Simulation summary

## CuAu-ordered GaAlAs2 in P-4m2, interstitial Au, an ordered alloy
hybrid DFT (HSE06) results
nearest-neighbor Au-As distance (charge state +1): 2.53 Å
nearest-neighbor Au-As distance (charge state -1): 2.41 Å

## zinc-blende InAs in F-43m, no. 216, Au-on-In substitution (AuIn)
DD-RSH-CAM results
remark: this charge state isn't settled
nearest-neighbor Au-As distance (charge state +1): 2.51 Å
off-centre displacement of the Au atom at charge +1: 0.04 Å